Li$_{2}$CsSb (space group #225) by HSE06, of the electrons alone, at long wavelengths => birefringence 0.000, refractive index 2.870